Pt3ZrSe5Te3 in P3m1, #156, neutral vacancy on the Se sublattice (VSe) (site 3 of 5), 36-site supercell, all Δμ = 0 relative to the elemental phases
functional: LAK
remark: doubtful: it includes the strain energy of another functional's geometry
defect formation enthalpy ΔHf: 1.24 eV

Zr2AgZn6 in P6/mmm, neutral Zr vacancy, 27-atom cell
functional: r²SCAN
mean outward relaxation of the nearest neighbours around the defect: -0.031 angstrom
maximum host-atom displacement Δr_max: 0.090 angstrom

SiS2 in P2_1/c, #14, In incorporated on the Si sublattice (InSi), 25% In-doped
functional: r2SCAN+D3(BJ)
a: 6.096 angstrom
cell parameter along the b axis: 7.840 angstrom
lattice parameter c: 5.907 angstrom
average distance from the dopant site to its 4 nearest neighbors: 2.488 angstrom
relative change in mean atomic volume: 2.878 %

LaSnO in P4/nmm, (100) surface, 10.1 Å film
functional: HSE06
remark: doubtful
density of states within about 0.2 eV of the Fermi energy: 0.186 states/eV per atom